Simulation summary

crystal	space group	system	functional	remark	result
the reaction CH3N(CH3)CH2CHN(CH3)CH3* → CH3N(CH3)CH2CN(CH3)CH3* + H* on Ni(111)	-	-	harmonic transition-state theory on r2SCAN+rVV10//rev-vdW-DF2	the same calculation in rev-vdW-DF2 missed its lab check on barriers	log10 of the forward rate constant in s⁻¹ at 200 °C 9.8; log10 of the forward rate constant in s⁻¹ at 300 °C 10.5; log10 of the forward rate constant in s⁻¹ at 400 °C 10.9; log10(k_rev/s⁻¹) at 300 °C, per site at unit coverages 6.7
gas-phase reaction ReO3Me + HF → ReO3F + CH4	-	-	transition-state theory on PBE0-D3(BJ)	not checked against measurements; the barrier from the reactants' complex may be much higher	log10 of the rate per molecule in s⁻¹ at a co-reactant partial pressure of 100 Pa and 200 °C -11.6; log10 of the rate per molecule in s⁻¹ at a co-reactant partial pressure of 100 Pa and 300 °C -9.1; log10 of the rate per molecule in s⁻¹ at a co-reactant partial pressure of 100 Pa and 400 °C -7.3
Mo	No. 229	S interstitial defect, under 1 bar each of H2S and H2, if no compound forms	RPBE on rescaled r2SCAN geometries	not checked against measurements	log₁₀ solubility of S (S/host atomic ratio) at 100 °C -58.7; log₁₀ solubility of S (S/host atomic ratio) at 400 °C -33.7; log₁₀ solubility of S (S/host atomic ratio) at 800 °C -21.9
pristine RuAl (110) facet	-	surface Ru atom (bonded to 6 Al and 4 Ru, and to O of the adsorbate; level with the adsorbate-free surface's top heavy atom; one of 4 alike) beside reacted H2O2 (split into 2 × OH (on Al and Ru)), coverage 1.00 per nm²	RPBE ΔSCF on r2SCAN+rVV10 geometries	its lab check passed, but had no case like this; its calibration, in a metal, may not carry over; other products may be lower	Ru 3d5/2 BE (vs. EF, one-point calibration to experiment) 278.67 eV
N-doped amorphous In-Zn-O (one N_O, In:Zn = 1:2)	-	at an O site originally bonded to In at 2.11 Å, In at 2.13 Å, In at 2.26 Å, In at 2.32 Å	DD-PBE0	a learned potential made the glass; not checked against measurements, and a related check on crystals missed; one site in one model; includes a lasting rearrangement of the glass	(1+/1−) CTL below the CBM 0.90 eV; (1+/1−) CTL above the VBM 1.83 eV
an isolated pair of neutral Al and K atoms	-	lowest electronic state found, positive if the K end is positive	scalar-relativistic r2SCAN	-	electric dipole moment μ(r = 1.5 Å) 6.49 D; electric dipole moment μ(r = 1.6 Å) 6.64 D; electric dipole moment μ(r = 1.8 Å) 6.77 D; electric dipole moment μ(r = 2 Å) 6.80 D; electric dipole moment μ(r = 2.2 Å) 6.90 D; electric dipole moment μ(r = 2.4 Å) 7.17 D
the gas-phase dissociative ionization e⁻ + ReOF2 → ReF2 + O⁺ + 2 e⁻	-	-	PBE0-D3(BJ)//ωB97X-D3(BJ)	not checked against measurements	reaction threshold energy from thermochemistry at 0 K 20.39 eV
α-cristobalite SiO2(101) slab bearing 4.9 single silanols (≡Si-OH) per square nanometer of surface	-	band of the bend of CH bonded to two C and Hf (mixed with the C-C stretch of CH bonded to two C and Hf; the 3rd highest in wavenumber of 5 such; 2 modes per cell) at the reacting site after the step O-H* + Hf(MeCp)2Me(OMe) → O-Hf(MeCp)2(OMe)* + CH4, 1.6 nm² cell	PBEsol	not checked against measurements; the product may have lower forms	infrared intensity I⊥ (per cell, field perpendicular to the surface plane) 15 km/mol
isolated Nb⁰–Os⁰ atom pair	-	lowest electronic state found, classical scattering by the repulsive part of the potential, by centre-of-mass energy	scalar-relativistic ωB97M-V	not checked against measurements	diffusion cross section at 100 eV 4.69 Å²; diffusion cross section at 300 eV 3.23 Å²; diffusion cross section at 1000 eV 1.93 Å²; diffusion cross section at 3000 eV 1.08 Å²
bare Cu(111) surface	-	reaction HfCp(NMe2)3 → C11H22HfN3* + H* (by C-H scission; HfCp(NMe2)3 = (cyclopentadienyl)tris(dimethylamido)hafnium) at a full inhibitor layer of 1-octanethiol (bound by OctSH → C8H17S* + ½ H2; 6.1 per nm²), 1.48 nm² cell, gas at 10 Pa	transition-state theory on optB88-vdW//r2SCAN+rVV10	not checked against measurements; a structure isn't fully relaxed; a surface atom is drawn up, over an unknown barrier; from a constrained structure, not a true saddle; its electronic state is in doubt; the final products' energy is unknown; with estimated vibrations	log10 of the net rate per site in s⁻¹ at 150 °C, ignoring competing reactions -46.2; log10 of the net rate per site in s⁻¹ at 250 °C, ignoring competing reactions -37.9; log10 of the net rate per site in s⁻¹ at 350 °C, ignoring competing reactions -32.2
diamond cubic Si	-	vanadium interstitial defect, charge +1, spin 2, about D2d symmetry, nucleus: Si with 4 Si at 2.35 to 2.36 Å, 5.95 Å from the atom with the most spin, mean of 8 alike	HSE06	the ground state is unsure	net spin within the atom's Voronoi cell 0.007 electrons; integrated s spin density inside the atomic PAW sphere 0.001 electrons; Np↑ − Np↓ in the atom's PAW sphere 0.002 electrons
intermetallic LaRh3Ga2	No. 191	r2SCAN structure	HSE06	-	(ρ₀λ)_a, constant mean free path 23.7 ×10⁻¹⁶ Ω m²; (ρ₀λ)_c, constant mean free path 5.85 ×10⁻¹⁶ Ω m²; ρλ product (constant mean free path, from the direction-averaged conductivity) 11.7 ×10⁻¹⁶ Ω m²